Relaxed structures from a DFT study of an N vacancy near the interface of SiO2 on GaN(1-100)

They can include metastable forms and reference structures, such as a clean host or a free molecule. Learned potentials proposed many of the starting structures, and made any amorphous part.

A periodic cell (Ga160H8N159O140Si70, charge +3), relaxed in HSE06:
537
Lattice="12.7344 10.3688 0 -12.7344 10.3688 0 -0.7418 0.9081 25.2844" pbc="T T T"
N -1.835 4.733 0.414
N -1.84 15.107 0.43
Ga -1.832 2.747 0.583
N 4.569 4.854 0.634
Ga -1.75 7.985 0.615
Ga 1.403 8.073 0.613
N -1.888 9.946 0.6
N 10.852 9.915 0.641
N -11.254 10.085 0.579
N 1.464 10.058 0.62
Ga -1.752 13.166 0.583
N 4.588 15.242 0.621
Ga -1.804 18.335 0.635
Ga 1.379 18.449 0.588
Ga 1.362 2.84 0.695
N -5.011 4.639 0.706
N 1.396 4.782 0.678
Ga 7.731 8.049 0.673
Ga 1.419 13.187 0.685
Ga -8.267 13.326 0.684
N -5.049 14.971 0.719
N 1.397 15.139 0.663
Ga -8.231 8.058 0.812
Ga 4.553 8.086 0.788
N -8.097 10.026 0.81
N 4.618 10.032 0.807
Ga 4.592 13.266 0.782
N -5.051 9.931 0.88
N 7.694 10.013 0.875
Ga 7.731 13.079 0.91
Ga -4.995 7.97 1.008
Ga -4.967 13.164 1.07
Ga -0.223 0.259 1.495
Ga -0.254 5.454 1.482
Ga -0.191 10.64 1.512
Ga -0.234 15.83 1.48
N -0.228 2.21 1.577
Ga -3.371 5.329 1.552
Ga 2.948 5.522 1.611
N -3.356 7.316 1.601
N -0.186 7.41 1.591
N -3.354 12.498 1.63
N -9.725 12.617 1.647
N -0.215 12.585 1.59
Ga -3.367 15.785 1.551
Ga 2.966 15.86 1.593
N -3.401 17.709 1.61
N -0.187 17.778 1.574
Ga -6.573 5.381 1.673
Ga 6.143 5.476 1.667
N -6.612 7.361 1.703
N 2.931 7.447 1.667
N 6.156 7.389 1.679
Ga -3.359 10.559 1.699
Ga 9.341 10.603 1.708
Ga -9.763 10.66 1.687
Ga 2.997 10.675 1.694
N 2.989 12.627 1.68
N 9.4 12.552 1.708
N 2.902 17.812 1.672
Ga -6.593 10.543 1.835
Ga 6.145 10.66 1.816
O -6.54 12.53 1.844
N 6.115 12.604 1.813
N -0.225 4.804 3.345
N -0.228 15.177 3.344
Ga -0.228 2.84 3.422
N -3.378 4.792 3.417
N 2.976 4.823 3.425
Ga -0.188 8.025 3.433
N -0.206 9.988 3.369
Ga -0.204 13.219 3.428
N -3.387 15.142 3.392
N 2.971 15.197 3.427
Ga -0.209 18.395 3.421
N -0.203 20.358 3.362
Ga -3.364 2.828 3.517
Ga 2.965 2.879 3.495
Ga -9.81 8.033 3.509
Ga -3.354 7.976 3.511
Ga 2.951 8.048 3.505
Ga 6.16 8.027 3.524
Ga 9.347 7.997 3.46
N -3.383 9.938 3.493
N 9.35 9.95 3.507
N -9.763 9.997 3.481
N 2.971 10 3.494
Ga -3.345 13.206 3.52
Ga 2.973 13.238 3.505
N -6.581 15.154 3.469
N 6.153 15.182 3.504
Ga -6.598 7.991 3.589
N -6.58 9.962 3.602
N 6.15 9.97 3.589
Ga 6.151 13.223 3.604
Ga -6.582 13.25 3.696
Ga 1.352 5.444 4.349
Ga -1.782 15.806 4.348
Ga 1.354 15.811 4.348
N -1.772 2.194 4.402
N 1.37 2.218 4.356
Ga -4.96 5.417 4.403
Ga -1.779 5.42 4.36
Ga 4.541 5.461 4.408
N -8.21 7.395 4.428
N -4.965 7.377 4.408
N -1.764 7.377 4.386
N 1.366 7.393 4.404
N 4.548 7.396 4.414
N 7.762 7.373 4.404
Ga -11.387 10.628 4.372
Ga -1.758 10.598 4.384
Ga 1.363 10.633 4.378
Ga 7.77 10.611 4.449
Ga 10.96 10.604 4.378
N -8.19 12.57 4.419
N -4.95 12.555 4.407
N -1.778 12.555 4.379
N 1.362 12.588 4.376
N 7.777 12.57 4.438
Ga -4.957 15.809 4.389
Ga 4.539 15.809 4.415
N -1.785 17.75 4.372
N 1.347 17.764 4.407
Ga -8.209 10.614 4.467
Ga -4.949 10.593 4.463
Ga 4.545 10.631 4.46
N 4.54 12.585 4.451
Ga -1.794 2.833 6.241
Ga 1.364 2.841 6.216
N -4.969 4.793 6.229
N -1.793 4.791 6.197
N 1.369 4.796 6.183
N 4.564 4.794 6.223
Ga -1.77 8.012 6.25
N -11.364 9.981 6.199
N -1.784 9.967 6.208
N 1.37 9.98 6.205
N 10.952 9.969 6.209
Ga -1.792 13.205 6.235
Ga 1.368 13.212 6.226
N -4.972 15.153 6.21
N -1.801 15.158 6.182
N 1.363 15.168 6.185
N 4.557 15.171 6.238
Ga -1.782 18.385 6.232
Ga -8.197 8.018 6.289
Ga -4.971 8.008 6.278
Ga 1.378 8.025 6.255
Ga 4.55 8.026 6.271
Ga 7.759 8.017 6.259
N -8.187 9.972 6.263
N -4.972 9.964 6.263
N 4.548 9.974 6.264
N 7.76 9.967 6.261
Ga -8.184 13.215 6.28
Ga -4.958 13.206 6.28
Ga 4.555 13.214 6.279
Ga 7.768 13.203 6.274
Ga 1.364 18.393 6.255
N -0.21 2.195 7.141
Ga 2.953 5.436 7.141
N -9.78 12.565 7.129
N -6.568 12.565 7.139
N -0.218 12.563 7.138
N 2.952 12.568 7.141
Ga -0.218 15.799 7.148
Ga 2.948 15.802 7.146
N -3.37 17.743 7.143
Ga -3.373 5.419 7.163
Ga -0.212 5.428 7.153
N -6.586 7.381 7.158
N -3.364 7.375 7.151
N -0.192 7.381 7.196
N 2.958 7.386 7.191
N 6.152 7.378 7.155
Ga -9.791 10.609 7.168
Ga -6.583 10.606 7.166
Ga -3.365 10.603 7.164
Ga -0.202 10.607 7.159
Ga 2.951 10.613 7.166
Ga 6.153 10.611 7.163
Ga 9.364 10.607 7.156
N -3.376 12.56 7.164
N 6.165 12.569 7.157
N 9.358 12.565 7.174
Ga -6.567 15.8 7.153
Ga -3.376 15.795 7.154
Ga 6.165 15.795 7.159
N -0.205 17.751 7.191
N 2.946 17.757 7.197
Ga -0.208 20.976 7.157
Ga -0.222 2.833 8.98
N -3.379 4.783 8.993
N -0.217 4.791 8.983
N 2.958 4.792 8.961
Ga -6.592 8.011 9.014
Ga -3.361 8.012 8.997
Ga 6.145 8.014 9.007
N -9.778 9.968 8.983
N -6.589 9.963 8.973
N -3.381 9.969 8.98
N -0.206 9.963 8.979
N 2.956 9.968 8.983
N 6.147 9.963 8.974
N 9.355 9.97 8.978
Ga -9.772 13.204 8.97
Ga -6.567 13.207 8.992
Ga -3.39 13.201 9.023
Ga -0.225 13.203 8.979
Ga 2.961 13.203 8.975
Ga 6.167 13.207 8.997
Ga 9.344 13.2 9.025
N -3.383 15.15 8.983
N -6.561 15.158 8.979
N -0.224 15.159 8.978
N 2.953 15.161 8.965
N 6.171 15.161 8.986
Ga -3.363 18.383 8.987
N -0.204 20.332 8.979
Ga -0.176 8.015 9.063
Ga 2.959 8.024 9.061
Ga -0.183 18.383 9.058
Ga 2.951 18.391 9.066
N 1.372 2.175 9.849
N -1.797 2.197 9.93
Ga -4.966 5.401 9.939
Ga 4.561 5.437 9.876
Ga 1.373 5.452 9.909
N -4.97 7.356 9.854
N -1.778 7.364 9.945
N 7.766 7.354 9.851
Ga -11.357 10.577 9.937
Ga -8.184 10.589 9.909
Ga -4.997 10.619 9.876
Ga -1.787 10.604 9.91
Ga 1.379 10.577 9.936
Ga 4.553 10.59 9.907
Ga 7.739 10.621 9.872
Ga 10.947 10.605 9.908
N 1.366 12.542 9.851
N -8.165 12.551 9.855
N -4.994 12.576 9.94
N -1.801 12.565 9.928
N 4.567 12.551 9.862
N 7.742 12.577 9.946
Ga -4.964 15.771 9.938
Ga -1.806 15.778 9.95
Ga 1.367 15.819 9.906
Ga 4.557 15.803 9.877
N -1.783 17.732 9.942
Ga -1.801 5.409 9.953
N -8.186 7.387 9.973
N 4.553 7.386 9.97
N 1.403 7.397 10.071
N 1.396 17.764 10.07
Ga 1.376 2.867 11.634
Ga -4.964 8.028 11.648
Ga 7.775 8.028 11.642
Ga 1.372 13.23 11.637
N 1.363 4.83 11.712
N 4.564 4.797 11.672
N -1.787 9.947 11.716
N 10.95 9.947 11.716
N -8.203 9.951 11.719
N -5.015 9.973 11.666
N 4.535 9.954 11.719
N 7.723 9.973 11.663
Ga -8.178 13.209 11.667
Ga 4.556 13.205 11.671
N 1.358 15.192 11.705
N 4.562 15.162 11.671
Ga -1.79 2.843 11.775
N -4.949 4.77 11.791
N -1.826 4.792 11.796
Ga -8.162 8.017 11.849
Ga -1.775 7.999 11.777
Ga 4.579 8.02 11.844
N -11.349 9.924 11.752
N 1.383 9.927 11.752
Ga -5.022 13.196 11.816
Ga -1.795 13.212 11.775
Ga 7.714 13.197 11.818
N -4.945 15.138 11.792
N -1.83 15.159 11.794
Ga -1.777 18.367 11.772
Ga 1.414 8.01 12.022
Ga 1.409 18.375 12.02
N -9.785 12.591 12.507
N 2.947 12.584 12.509
N -0.162 2.139 12.603
N -6.488 7.325 12.604
N 6.253 7.325 12.598
N -3.414 7.416 12.641
Ga -3.41 10.573 12.589
Ga 9.327 10.576 12.586
N -3.397 12.507 12.63
N -0.17 12.509 12.609
N 9.341 12.509 12.631
Ga 2.981 15.765 12.645
N -3.413 17.783 12.642
Ga 2.987 5.409 12.654
Ga -6.602 10.538 12.666
Ga -0.204 10.542 12.69
Ga 6.137 10.54 12.662
Ga -9.775 10.611 12.713
Ga 2.962 10.606 12.713
N -6.641 12.5 12.725
N 6.095 12.501 12.728
Ga -6.586 15.739 12.652
Ga -0.214 15.732 12.743
Ga 6.144 15.737 12.652
Ga -0.202 20.906 12.693
Ga -3.392 5.436 12.804
Ga -0.213 5.364 12.751
Ga -3.389 15.803 12.818
N -0.241 7.319 12.906
N -0.245 17.683 12.899
N 3.105 7.37 13.095
N 3.095 17.721 13.094
H -3.365 12.777 13.613
H 9.372 12.778 13.615
O 2.88 4.44 14.146
O 2.88 14.801 14.141
Si 0.038 2.75 14.237
O -0.193 4.327 14.243
Si 6.377 7.957 14.246
O -6.648 9.525 14.181
O 6.097 9.525 14.176
O -3.579 9.764 14.18
O 9.157 9.768 14.178
H -9.846 10.273 14.193
H 2.886 10.256 14.192
Si 0.036 13.129 14.24
Si -9.845 13.225 14.152
Si 2.889 13.217 14.154
O -0.176 14.708 14.239
O -6.742 14.764 14.175
O 5.978 14.767 14.174
Si -3.519 18.546 14.248
Si -6.368 7.957 14.253
Si -3.521 8.172 14.25
O -0.237 9.613 14.26
Si -6.985 13.198 14.335
Si 5.75 13.2 14.337
O -0.218 19.966 14.259
Si -0.589 8.077 14.514
Si -0.587 18.433 14.511
O -3.279 5.04 14.576
O -3.247 15.398 14.594
O 1.507 2.291 14.771
O -8.471 12.712 14.805
O 1.503 12.655 14.768
O 4.265 12.705 14.806
O -7.532 7.07 14.936
O 5.213 7.067 14.927
Si 3.643 7.491 14.881
O -4.91 7.593 14.88
O 7.831 7.591 14.878
O -2.132 7.748 14.93
Si 3.622 17.823 14.878
O -2.133 18.121 14.929
O -1.073 1.905 15.045
O -1.089 12.323 15.068
O -6.106 12.52 15.472
O 6.642 12.538 15.472
O -9.084 8.89 15.669
O 3.717 8.914 15.696
O 2.848 6.457 15.824
O 0.162 7.4 15.762
O 2.848 16.786 15.838
O 0.145 17.729 15.756
Si -3.38 4.708 16.143
Si -3.36 15.09 16.168
O -4.849 4.166 16.504
O -4.813 14.485 16.489
Si -1.382 2.282 16.58
O -2.383 3.511 16.555
Si -1.343 12.691 16.616
O -2.298 13.964 16.645
Si -5.466 13.077 16.837
Si 7.253 13.11 16.848
O -4.494 11.85 17.145
O -3.085 5.853 17.242
O 8.218 11.884 17.186
O 0 2.732 17.27
Si -8.876 9.136 17.27
Si 3.92 9.149 17.305
O 0.076 13.05 17.288
O -3.183 16.268 17.261
Si 0.109 7.583 17.382
O -1.955 11.429 17.412
O 10.754 11.393 17.39
Si 0.074 17.916 17.376
Si 2.796 6.409 17.452
Si 2.765 16.755 17.467
O 0.416 9.151 17.619
O 0.375 19.49 17.587
O -9.97 10.268 17.653
O 2.811 10.27 17.677
O 1.259 6.576 17.922
O 1.224 16.916 17.922
O -9.142 7.689 17.962
O 3.656 7.683 17.962
O -7.476 9.599 17.965
O 5.293 9.625 18.046
O 3.429 5.08 18.117
O -6.391 13.36 18.123
O 6.308 13.397 18.112
O -1.238 7.286 18.198
Si -3.371 11.446 18.184
Si 9.358 11.477 18.205
O 3.398 15.446 18.166
O -1.266 17.613 18.204
Si -11.329 9.963 18.478
Si 1.47 9.956 18.521
Si -2.601 6.534 18.61
Si -2.655 16.917 18.633
Si 0.438 2.491 18.8
O -3.693 10.012 18.771
O 9.023 10.071 18.847
Si 0.458 12.838 18.84
O -11.971 11.308 19.045
O 1.71 3.381 19.078
O -3.798 7.497 19.105
O 0.85 11.303 19.123
O 1.646 13.813 19.197
O -3.8 17.917 19.17
Si 3.112 4.053 19.329
O -3.332 12.579 19.345
O 9.463 12.652 19.318
O 4.159 13.185 19.416
Si 3.105 14.392 19.367
Si -7.12 9.823 19.548
Si 5.746 12.966 19.549
O -8.515 13.276 19.504
Si 5.636 9.891 19.632
Si -6.954 12.916 19.555
O 1.891 8.943 19.693
O 1.809 19.376 19.697
O -0.73 2.962 19.795
Si -4.197 8.886 19.785
O -6.706 11.357 19.797
O -0.784 13.278 19.756
O -2.291 5.627 19.944
Si 8.551 8.939 19.869
O 6.076 11.427 19.852
O -2.378 15.962 19.945
O -5.808 8.963 19.998
O 6.939 9.019 20.098
Si -2.104 2.43 20.426
Si -2.137 12.75 20.42
O -8.419 9.552 20.498
O 4.308 9.657 20.56
O 3.018 4.803 20.756
Si -9.824 8.802 20.83
O -6.253 13.638 20.845
O 6.368 13.828 20.79
O 3.167 15.068 20.829
Si 2.95 8.815 20.886
O -1.835 11.274 20.979
O 10.899 11.319 20.978
O 3.274 17.626 20.962
O 3.498 7.324 21.096
O -4.56 5.353 21.173
O -3.364 9.092 21.183
O 9.438 9.124 21.237
O 5.508 16.269 21.197
Si -2.963 5.098 21.32
Si -2.979 15.424 21.347
O -4.595 15.639 21.304
O -7.273 15.977 21.419
O -2.619 3.527 21.491
O -2.634 13.847 21.494
Si 6.692 15.214 21.541
Si 3.913 16.291 21.516
Si 3.863 5.864 21.584
Si -6.02 14.987 21.674
Si -2.098 9.913 21.783
O -0.647 19.413 21.778
Si -2.009 20.314 21.793
O -0.759 8.991 21.861
O 2.006 9.195 22.143
O -10.63 9.243 22.157
O -2.426 5.787 22.729
O -2.38 16.12 22.726
Si 0.54 9.299 22.815
Si 0.612 19.72 22.775
O -12.36 10.942 23.111
O 3.619 16.192 23.121
O 3.41 5.728 23.16
O 0.218 10.868 23.197
O 6.685 15.179 23.184
O 10.558 10.447 23.322
O -2.498 10.451 23.266
O -5.946 14.812 23.347
O -7.308 11.015 23.822
O 8.218 11.064 23.82
O 2.599 11.274 23.839
O 5.417 11.1 23.873
O -10.049 11.534 23.855
O -4.463 6.762 24.024
O -4.616 11.672 23.964
O -4.478 16.93 23.967
Si -2.851 6.512 24.108
O 5.625 6.708 24.071
Si -2.86 16.843 24.093
O 0.567 18.858 24.139
O -7.037 7.007 24.241
O 0.567 8.43 24.176
H -5.555 9.274 24.205
Si -5.818 5.952 24.276
Si 4.032 6.614 24.347
Si 9.751 11.426 24.275
Si -2.977 11.568 24.277
Si 1.074 11.675 24.273
Si -11.63 11.751 24.256
O -2.47 13.073 24.345
Si -5.828 16.156 24.258
O -2.637 2.62 24.363
O 0.786 2.941 24.369
O -2.251 7.959 24.361
Si -5.836 10.757 24.419
O 0.776 13.237 24.376
Si 4.09 17.055 24.376
O -2.326 18.307 24.363
O 3.529 8.103 24.51
O -9.252 8.15 24.51
H 6.984 8.697 24.452
Si 6.856 11.569 24.513
Si -8.623 11.701 24.518
Si 4.012 11.69 24.476
O 4.053 13.281 24.528
O 6.945 13.144 24.621
O -8.223 13.254 24.691
H 0.683 6.026 24.997
H 0.687 16.38 24.982
